Simulation summary

Au₂CuTa (P4/mmm), (110) surface, 4.1 Å thick by EAM (force field) => surface energy 1.22 J/m^2
PtSi₂Zr₂ (Immm), (100) surface, 5.7 Å thick by r2SCAN => surface energy 2.27 J/m^2
CrFe₂Pd₈ (C2/m), (001) surface, 11.6 Å thick by r2SCAN (remark: not the ground state) => surface energy 1.82 J/m^2
LaPtAs (I41md), (110) surface, 4.5 Å film by HSE06 (remark: doubtful: it includes the strain energy of another functional's geometry) => surface energy 1.03 J/m^2
Al₂As₄Ba₂Sr (C2/m), (010) surface, 8.3 Å thick by r2SCAN+D3(BJ) (remark: doubtful: it includes the strain energy of another functional's geometry) => surface energy 0.99 J/m^2
Au₃Mg₂SnSr₃ (Amm2), (010) surface, 6.7 Å thick by N12 (remark: doubtful: it includes the strain energy of another functional's geometry) => surface energy 0.78 J/m^2
AlAu (Pnma), (100) surface, 6.2 Å thick by PBEsol => surface energy 1.26 J/m^2
GaMnNi₃ (C2/c), (001) surface, 8.2 Å thick by r2SCAN (remark: doubtful) => surface energy 1.74 J/m^2
BaCuSn₃ (I4mm), (100) surface, 4.9 Å thick by MACE-MPA-0 (machine-learned potential) => surface energy 0.44 J/m^2
Au₂RhSc (I4̄m2), (100) surface, 6.1 Å thick by PBEsol => surface energy 1.80 J/m^2
IrRhZnAl (F-43m), (110) surface, 10.5 Å film by vdW-DF3-opt2 (remark: doubtful: it includes the strain energy of another functional's geometry) => surface energy 2.27 J/m^2
MoO₄Ta (I4₁md), (110) surface, 4.9 Å thick by MS0 (remark: doubtful: it includes the strain energy of another functional's geometry) => surface energy 1.42 J/m^2
In₄NiSr (Cmcm), (110) surface, 4.3 Å thick by SOGGA (remark: doubtful: it includes the strain energy of another functional's geometry) => surface energy 0.96 J/m^2
Ti2Pt3Zn2 (R-3m), (0001) surface, 13.2 Å film by LDA (remark: doubtful: it includes the strain energy of another functional's geometry) => surface energy 1.10 J/m^2
MoO₂Rb₂S₂ (C2/c), (001) surface, 8.4 Å thick by HSE06 => surface energy 0.11 J/m^2
AgIrLa₂ (R3̄m), (112̄0) surface, 12.6 Å thick by optB88-vdW (remark: doubtful: it includes the strain energy of another functional's geometry) => surface energy 1.19 J/m^2
BaTa2O6 (P-31m), (10-11) surface, 10.7 Å film by MACE-MPA-0+D3(BJ) (machine-learned potential) => surface energy 0.80 J/m^2
delafossite CuAlO2 (R-3m), (11-20) surface, 7.1 Å film by PBEsol => surface energy 1.51 J/m^2
BaZnOS (Pca21), (100) surface, 6.2 Å film by vdW-DF3-opt1 (remark: doubtful: it includes the strain energy of another functional's geometry) => surface energy 0.47 J/m^2
AsBaGaRh₂ (I4mm), (100) surface, 6.3 Å thick by SevenNet-0 (machine-learned potential) => surface energy 0.89 J/m^2
Mn (P63/mmc), (10-10) surface, 8.5 Å film by MEAM (force field) => surface energy 1.39 J/m^2
AuCs₂CuSe₂ (C2/m), (010) surface, 5.4 Å thick by PBEsol => surface energy 0.20 J/m^2
BaGa2Ge2 (I4/mmm), (100) surface, 4.5 Å film by HSE06 (remark: doubtful: it includes the strain energy of another functional's geometry) => surface energy 0.62 J/m^2
Be₂HgS₆Zn₃ (C2), (100) surface, 11.1 Å thick by HSE06 => surface energy 0.49 J/m^2
Mo₄Si₃W (I4/mcm), (101) surface, 4.4 Å thick by r2SCAN => surface energy 2.32 J/m^2
SrMg2O3 (Immm), (100) surface, 6.7 Å film by rigid-ion Morse (force field) => surface energy 1.30 J/m^2
CaAgGe2 (P21/m), (010) surface, 8.5 Å film by r2SCAN+SOC (remark: doubtful: it includes the strain energy of another functional's geometry) => surface energy 0.80 J/m^2
Pb₅STe₄ (C2/m), (010) surface, 6.7 Å thick by rev-vdW-DF2 (remark: doubtful: it includes the strain energy of another functional's geometry) => surface energy 0.58 J/m^2
AgCuIn₂Te₄ (I4̄2m), (100) surface, 15.8 Å thick by LDA (remark: doubtful: it includes the strain energy of another functional's geometry) => surface energy 0.85 J/m^2
Al₄AsPSb₂ (Cm), (010) surface, 4.1 Å thick by MACE-MPA-0 (machine-learned potential) => surface energy 0.51 J/m^2
Al₅P₄Sb (Cm), (010) surface, 4.0 Å thick by HSE06 => surface energy 0.68 J/m^2
orthorhombic gersdorffite (AsNiS), (100) surface, 11.2 Å thick by r2SCAN+rVV10 (remark: doubtful: it includes the strain energy of another functional's geometry) => surface energy 0.73 J/m^2